Calculated properties

Formula, Symmetry, Functional, Remark, Bulk elastic modulus [GPa]
hexagonal Hf2As, #189, PET-OMAD-S (machine-learned potential), -, 130
hexagonal Sc6WSb2, #189, DFT (PBEsol), -, 79
Co2ZnSi, Fm-3m, DFT (PBEsol), -, 227
orthorhombic Cr3Au5, #65, DFT (r2SCAN), not the ground state, 123
tetragonal Ca2MgZnN, #123, DFT (PBEsol), -, 57
La2YLuO6, P21/c, DFT (PBEsol), -, 149
monoclinic Mg3Rh2Zn4, #12, PET-OMat-S (machine-learned potential), -, 90
tetragonal PtAuSn4, #123, PET-MAD-S 1.6 (machine-learned potential), -, 78
cubic RbBaRhF6, #216, SevenNet-0 (machine-learned potential), -, 37
rhombohedral Ga2AlB5N8, #160, DFT (PBEsol), -, 273
Fe2AgAl3, P4/mmm, DFT (PBEsol), -, 150
half-Heusler TiPtGe, #216, DFT (r2SCAN), -, 167
monoclinic AlGaS2Se, #9, DFT (PBEsol), -, 29
rhombohedral ordered ScAs0.5Sb0.5, #166, PET-OMat-S (machine-learned potential), -, 73
tetragonal TiTa2Ru5Al2, #123, hybrid DFT (HSE06), -, 245
tetragonal Y4ZnAl3, #123, SG4, -, 68
hexagonal Hf6GaBi2, #189, DFT (PBEsol), -, 117
monoclinic Ni5Cu2, #12, PET-OMat-S (machine-learned potential), -, 189
monoclinic PbGeSe2, #8, rVV10, -, 29
monoclinic MoW4Al, #12, EAM (force field), -, 242
monoclinic Co2Ag3Al3, #8, PET-OMat-S (machine-learned potential), -, 118
BaCaO2, P4/mmm, SevenNet-0 (machine-learned potential), -, 82
triclinic ordered Hf2NiAs0.5P0.5, #2, MACE-MPA-0 (machine-learned potential), -, 150
monoclinic ordered Cs0.5Rb0.25K0.25CdSb, #12, PET-MAD-S 1.6 (machine-learned potential), -, 23